{"compound": "hexagonal UHg₂", "space_group": "P6/mmm", "method": "MS-B86bl", "theoretical band gap [eV]": 0.0}
{"compound": "SrPtAuSn₂", "system": "film, in (100) orientation,, about 9 Å thick (on the ordered crystal's own axes)", "method": "HSE", "theoretical band gap [eV]": 0.0}
{"compound": "rhombohedral YNi₄Ga₂Al", "space_group": "R3̄m", "system": "(101̄0)-oriented surface, 5.8 Å film", "method": "HSE", "theoretical band gap [eV]": 0.0}
{"compound": "GeSe2", "space_group": "Fdd2", "method": "r²SCAN", "theoretical band gap [eV]": 2.0, "experiment": "GeSe2 (amorphous): optical gap = 2.1 eV (298 K)"}
{"compound": "tetragonal FeIr₂Rh", "space_group": "I4/mmm", "method": "r²SCAN+rVV10", "theoretical band gap [eV]": 0.0}
{"compound": "Co7Ga3", "space_group": "C2/m", "method": "optB86b-vdW", "theoretical band gap [eV]": 0.0}
{"compound": "monoclinic Au₃Sn₂Bi", "space_group": "P2₁/m", "system": "(010)-oriented surface, 8.4 Å film", "method": "r²SCAN", "theoretical band gap [eV]": 0.0}
{"compound": "orthorhombic Ca₂GeS₄", "space_group": "Fddd", "system": "(001)-oriented surface, 11.3 Å film", "method": "TM", "theoretical band gap [eV]": 2.3}
{"compound": "trigonal Nb₂CSTe", "space_group": "P3m1", "system": "free-standing 2D crystal, 2 layers", "method": "TPSS", "theoretical band gap [eV]": 0.0}
{"compound": "Mg2Pd4AuBi", "space_group": "R-3m", "system": "(11-20) surface, 11.3 Å film", "method": "HSE12s", "theoretical band gap [eV]": 0.0}
{"compound": "tetragonal MgMnSe₂", "space_group": "P4̄m2", "method": "SCAN+rVV10", "theoretical band gap [eV]": 1.7}
{"compound": "Li2TiN2", "space_group": "P-3m1", "system": "(11-20) surface, 4.6 Å film", "method": "rev-vdW-DF2", "theoretical band gap [eV]": 0.9}
{"compound": "WV2O6", "space_group": "P42/mnm", "system": "(100) surface, 7.0 Å film", "method": "GGA-PBEsol", "theoretical band gap [eV]": 0.0}
{"compound": "YMoW3Cu3O12", "space_group": "R-3", "method": "HSE", "remark": "doubtful", "theoretical band gap [eV]": 1.0}
{"compound": "orthorhombic ZnVO₃", "space_group": "Pnma", "system": "(001)-oriented surface, 5.0 Å film", "method": "HSEsol", "theoretical band gap [eV]": 2.4}
{"compound": "orthorhombic Nb₄ZnC₂P", "space_group": "Amm2", "method": "GGA-PBEsol", "theoretical band gap [eV]": 0.0}